DFT results

Within r2SCAN, Co3Ni12Al (P4/mmm, No. 123) is found to have a local magnetic moment on Al of -0.04 Bohr magnetons.
Within r2SCAN+rVV10, ZnIrCl6 (C2, No. 5) is found to have a local magnetic moment on Ir of 0.46 Bohr magnetons.
Within r2SCAN+rVV10, RbHgPuSe3 (Cmcm, No. 63) is found to have a local magnetic moment on Pu of 4.87 Bohr magnetons.
Within r2SCAN, Ni3RhCu2 (C2/c, No. 15) is found to have a local magnetic moment on Rh of 0.42 Bohr magnetons and a local magnetic moment on Cu of 0.05 Bohr magnetons.
Rb3CeBi2Se6 (C2/m, No. 12) was studied in r2SCAN+rVV10, where its local magnetic moment on Ce equals 1.02 Bohr magnetons.
Within r2SCAN+rVV10, Li2CaNpCl8 (P-1, No. 2) is found to have a local magnetic moment on Np of 2.85 Bohr magnetons.
Within r2SCAN+U, Mg2V(PO4)(P2O7) (P21/c) is found to have a local magnetic moment on V of 1.53 Bohr magnetons.
CuMn2SnCl8 (P2/m, No. 10) was studied in r2SCAN+U, where its local magnetic moment on Cu equals -0.50 Bohr magnetons and its local magnetic moment on Mn equals 4.45 Bohr magnetons.
ZrTi3Co4 (P4/mmm, No. 123) was studied in r2SCAN, where its local magnetic moment on Zr equals -0.17 Bohr magnetons and its local magnetic moment on Co equals 1.43 Bohr magnetons.
CsNpGeI6 (C2) was studied in r2SCAN+U, where its local magnetic moment on Np equals 3.87 Bohr magnetons.
Ac2CuRuO6 (I4/m, No. 87) was studied in r2SCAN, where its local magnetic moment on Cu equals 0.50 Bohr magnetons and its local magnetic moment on Ru equals 1.28 Bohr magnetons.
Sc6CBi2 (Fm-3m) was studied in r2SCAN, where its local magnetic moment on Sc equals 0.33 Bohr magnetons, its local magnetic moment on C equals -0.11 Bohr magnetons and its local magnetic moment on Bi equals -0.05 Bohr magnetons.
Tl2Ni(SO4)2·6H2O (P21/c) was studied in r2SCAN+U, where its local magnetic moment on Ni equals 1.73 Bohr magnetons.
Within r2SCAN, HfZrFeIr (F-43m, No. 216) is found to have a local magnetic moment on Hf of -0.23 Bohr magnetons, a local magnetic moment on Zr of -0.25 Bohr magnetons, a local magnetic moment on Fe of 1.87 Bohr magnetons and a local magnetic moment on Ir of 0.18 Bohr magnetons.
Within r2SCAN+U, MnTiV4O12 (C2, No. 5) is found to have a local magnetic moment on Mn of 4.16 Bohr magnetons and a local magnetic moment on Ti of 0.04 Bohr magnetons.
Zr2VMn3 (R-3m, No. 166) was studied in r2SCAN, where its local magnetic moment on Zr equals -0.79 Bohr magnetons, its local magnetic moment on V equals -2.02 Bohr magnetons and its local magnetic moment on Mn equals 3.04 Bohr magnetons.